First-principles data

## reaction Rh(C2H4)2(Cp)* → Rh(C2H4)2* + (Cp)* on Rh(211) precovered with 7.9 NH per nm², 1.78 nm² cell
rev-vdW-DF2 results
breaking Rh-C bond distance at the TS: 2.38 angstrom
magnitude of the TS imaginary frequency with the slab atoms held fixed: 50 cm^-1
total net Bader charge of the adsorbed species in the TS geometry: -0.42 e
ZPE correction to the forward barrier: -0.10 eV

## pristine Cu(100), ordered monolayer of the thiol C6HF5S (R-SH → RS* + ½ H2, R = pentafluorophenyl), 3.94 molecules per nm², 2 per cell
rev-vdW-DF2 results
remark: this kind of calculation missed its lab check; without the metal adatoms that real thiolates bind; such tilts were far too large
average tail tilt angle from the surface normal: 3 deg

## complexation equilibrium [Y(C₂H₄NO₂)(H₂O)₆]²⁺ + C₂H₄NO₂⁻ ⇌ [Y(C₂H₄NO₂)₂(H₂O)₄]⁺ + 2 H₂O in water, ligand, in any protonation state: glycinate
LC-ωPBE-D3(BJ)/SMD//B3LYP-D4 with no outer waters results
remark: the same calculation in ωB97M-V/SMD missed its lab check; the method's mean absolute error on like measurements is 10.4 log units
log K for binding at 25 °C: 11.0

## pristine Al(111), C atom (bonded to H and 2 O, and to Al of the surface) of intact adsorbed HCOOH, coverage 0.91 per nm²
PBEsol ΔSCF on r2SCAN+rVV10 geometries results
remark: its lab check passed, but had no case like this
C 1s core-level binding energy (CLBE, Fermi-level reference, aligned to one measured peak): 286.51 eV

## pristine Pt(111), N atom (bonded to 2 H and C) of intact adsorbed aniline, coverage 0.94 per nm²
PBEsol ΔSCF on r2SCAN+rVV10 geometries results
remark: not checked against measurements
core-level N 1s binding-energy shift (relative to N bonded to 2 H and C in gaseous aniline, after adding the adsorbate-free surface's work function): -0.21 eV

## dissociative electron ionization of gas-phase MoO₂Cl₂(thf) in which the charge goes to the released oxolane, with neutral MoO₂Cl₂ and 2 outgoing electrons, thf: tetrahydrofuran
PBE0-D3(BJ)//ωB97X-D3(BJ) results
remark: not checked against measurements
thermodynamic threshold energy at 0 K: 9.57 eV

## pristine TiN (100) facet, surface Ti atom (bonded to 5 N, and to F of the adsorbate; 0.2 Å above the adsorbate-free surface's top heavy atom) beside the adsorbed product of the step WF6 → WF5* + F*, coverage 0.86 per nm²
RPBE ΔSCF on r2SCAN+rVV10 geometries results
remark: its lab check passed, but had no case like this; the program warned about the relaxation's electronic state; its calibration, in a metal, may not carry over; the product may have lower forms
Ti 2p3/2 core-level binding energy (CLBE, Fermi-level reference, aligned to one measured peak): 455.41 eV

## atomic Cl adsorbed on Al-terminated θ-CuAl2(001) precovered with 5.5 Cu per nm², 1.46 nm² cell
rev-vdW-DF2 results
remark: this method missed its lab check on clean surfaces; the layer has a lower arrangement that the search missed
surface binding energy of the adsorbate, Eb (negative if bound): -3.98 eV
E_ads − E_ads(clean surface), positive if weaker: -0.08 eV

## 4H-SiC, Sc-F pair (Sc_Si–Fᵢ), 4H polytype, charge +1, spin 1/2, on the quasi-cubic site of Si, about Cs symmetry, nucleus: Si with 4 C at 1.84 to 1.97 Å and 1 Sc at 2.60 Å, 1.88 Å from the atom with the most spin
HSE06 results
remark: the isotropic part lacks core polarization
smallest-magnitude principal value of the ²⁹Si hyperfine tensor: 18.5 MHz
intermediate-magnitude principal value of the ²⁹Si hyperfine tensor: 21.4 MHz
largest-magnitude principal value of the ²⁹Si hyperfine tensor: 23.1 MHz

## pristine Co(0001), surface Co atom (bonded to 9 Co, and to 2 C of the adsorbate; 0.3 Å above the adsorbate-free surface's top heavy atom) beside intact adsorbed CoCp(CO)2, coverage 1.19 per nm²
PBEsol ΔSCF on r2SCAN+rVV10 geometries results
remark: its lab check passed, but had no case like this; about the mean of a spin-split line
Co 2p3/2 BE shift from the substrate signal: -0.15 eV

## corundum-type Ga₂O₃, Rh atom occupying a Ga lattice site, with the pure elements as reservoirs
rev-vdW-DF2 with HSE06 band edges results
remark: not checked against measurements
formation energy with the Fermi level at midgap: 3.24 eV
ground-state defect charge for EF − EV = Eg/2: 0.00 e

## reaction HfF₄(g) + 5 SiHCl₃(g) → HfSi(s) + 4 SiCl₃F(g) + H₂(g) + 3 HCl(g)
RPBE//rev-vdW-DF2 results
remark: this method missed its lab check, putting depositions too far uphill
electronic contribution to the reaction energy: 2.72 eV
free energy change of the reaction at 200 °C, 1 bar of each gas: 1.76 eV
free energy change of the reaction at 300 °C, 1 bar of each gas: 1.57 eV
free energy change of the reaction at 400 °C, 1 bar of each gas: 1.38 eV